{"compound": "ScB2C2", "space_group": "Pbam, #55", "method": "r²SCAN", "remark": "metallic, and in good metals electrons carry most of the heat", "Pugh's ratio B/G": 1.25, "vl [km s⁻¹]": 11.3, "S-wave velocity VS [km s⁻¹]": 7.01, "average speed of sound [km s⁻¹]": 7.72, "TD [K]": 1096, "amorphous limit of the lattice thermal conductivity [W m-1 K-1]": 3.2}
{"compound": "Li3La2AlSn4", "space_group": "P-4m2, #115", "system": "119Sn Mössbauer resonance", "method": "r²SCAN", "average Mössbauer isomer shift (IS) referenced to CaSnO3 or SnO2 [mm/s]": 1.93}
{"compound": "AgAuSn2Se4", "space_group": "Fmm2, #42", "method": "r2SCAN+rVV10", "reflectivity at 450 nm [%]": 30, "reflectivity at 550 nm [%]": 30, "reflectivity at 633 nm [%]": 33, "reflectivity at 650 nm [%]": 34}
{"compound": "Sc2Se3", "space_group": "C2/c, #15", "method": "r²SCAN", "elastic stiffness constant C46 [GPa]": 6.4}
{"compound": "NaMoTeO6", "space_group": "P-31c, #163", "method": "HSE06", "calculated direct gap Eg^dir [eV]": 1.83}
{"compound": "Y2PdGe", "space_group": "Amm2", "method": "r²SCAN", "yttrium 4d occupation number per atom": 1.9, "centroid of the occupied Y 4d PDOS (EF = 0) [eV]": -2.01, "palladium 4d occupation number per atom": 9.3, "centroid of the occupied Pd 4d PDOS (EF = 0) [eV]": -3.37, "germanium 4s occupation number per atom": 1.4, "centroid of the occupied Ge 4s PDOS (EF = 0) [eV]": -8.45}
{"compound": "Tl3Pu3TiS8", "space_group": "R-3m, #166", "method": "r2SCAN+rVV10 shifted to the HSE06 gap", "n∞": 2.86, "high-frequency dielectric constant": 8.18, "refractive index at 589 nm": 3.19, "birefringence Δn at long wavelengths": 0.384, "birefringence Δn at 589 nm": 0.449, "direct absorption onset at α = 1 μm⁻¹ [eV]": 1.38}
{"compound": "BaNiScSe3", "space_group": "P-1, #2", "method": "r2SCAN+rVV10", "Ba-site Vzz [×10²¹ V/m²]": -5.89, "asymmetry parameter of the electric field gradient at Ba": 0.23, "absolute value of eQV_zz/h at the barium nucleus [MHz]": 33.6, "highest nuclear quadrupole resonance frequency of barium [MHz]": 17.0, "Ni-site Vzz [×10²¹ V/m²]": 5.28, "asymmetry parameter of the electric field gradient at Ni": 0.35}
{"compound": "C22H20B2F8N4", "space_group": "P-1, #2", "method": "r2SCAN+rVV10", "nitrogen 2p occupation number per atom": 3.6, "DOS-weighted average of E − E_VBM over occupied N 2p states [eV]": -4.90, "fluorine 2p occupation number per atom": 5.6, "DOS-weighted average of E − E_VBM over occupied F 2p states [eV]": -3.78}
{"compound": "La8Ga2Al", "space_group": "C2/m", "method": "r²SCAN", "average volume per atom [A^3/atom]": 31.7}
{"compound": "La3ZrSb5", "space_group": "P63/mcm, #193", "method": "r2SCAN+rVV10", "mean Bader atomic volume of lanthanum [Å³]": 23.0, "mean Bader atomic volume of zirconium [Å³]": 16.1, "mean Bader atomic volume of antimony [Å³]": 34.2}
{"compound": "MnAu4Zn", "space_group": "C2/m, #12", "method": "r²SCAN", "E_f [eV atom⁻¹]": -0.22}
{"compound": "PdAuIn", "space_group": "I4mm, #107", "method": "r²SCAN", "electronic density of states N(EF) with SO coupling [per eV per atom]": 0.34}
{"compound": "YCuSnS3", "space_group": "Pnma, #62", "method": "r²SCAN", "mean Bader atomic volume of yttrium [Å³]": 14.9, "mean Bader atomic volume of copper [Å³]": 12.7, "mean Bader atomic volume of tin [Å³]": 21.4, "mean Bader atomic volume of sulfur [Å³]": 25.0}
{"compound": "Ca5AgCl12", "space_group": "C2/m, #12", "method": "r2SCAN+rVV10", "average volume per atom [A^3/atom]": 26.9}
{"compound": "Eu2(CN2)Br2", "space_group": "C2/m", "method": "r²SCAN", "calculated direct gap Eg^dir [eV]": 1.15}
{"compound": "Sr2Ca", "space_group": "Cm, #8", "method": "r²SCAN", "mean Bader atomic volume of strontium [Å³]": 43.6, "mean Bader atomic volume of calcium [Å³]": 66.9}
{"compound": "NaCuZrSeS2", "space_group": "Cmcm, #63", "method": "r²SCAN", "a-axis electron effective mass [m0]": 0.31, "electron effective mass along the b axis [m0]": 5.8, "electron effective mass along [001] [m0]": 6.5}
{"compound": "Co7Ir", "space_group": "Fm-3m, #225", "method": "r²SCAN", "d ln μ/d ln V of the magnetic moment μ": 0.57, "bulk modulus [GPa]": 209}
{"compound": "Ca2ZnP", "space_group": "Amm2, #38", "method": "r²SCAN", "average volume per atom [A^3/atom]": 23.4}
{"compound": "BaIn2CrF8", "space_group": "P-1", "method": "r2SCAN+U", "electron effective mass at 4° from the normal to the ab plane [m0]": 0.65, "effective electron mass along a direction 20° from [010] [m0]": 0.76, "me* at 4° from [1−10] [m0]": 2.0}
{"compound": "Cu6VWSe8", "space_group": "F-43m, #216", "method": "r²SCAN", "magnitude of ms(V) with SOC [μ_B]": 0.96, "spin contribution to the total magnetic moment with SOC [μB per formula unit]": 0.99}
{"compound": "Ru2AuAl3", "space_group": "Cmmm, #65", "method": "r²SCAN", "reflectivity at 450 nm [%]": 42, "reflectivity at 550 nm [%]": 48, "reflectivity at 633 nm [%]": 52, "reflectivity at 650 nm [%]": 51}
{"compound": "TiSnSe2", "space_group": "P63/mmc, #194", "method": "r²SCAN", "Ti 3d projected DOS at the Fermi level (states/eV per Ti atom)": 0.96, "Sn 5s projected DOS at the Fermi level (states/eV per Sn atom)": 0.085, "Sn 5p projected DOS at the Fermi level (states/eV per Sn atom)": 0.33, "Se 4p projected DOS at the Fermi level (states/eV per Se atom)": 0.076}